compound & space group & functional & mean density of states in a window of roughly ±0.4 eV centred on E$_F$ [states/eV per atom] \\
\hline
orthorhombic Si8 Ti3 W3 Zr2 & Pmm2 & DFT (r2SCAN) & 0.500 \\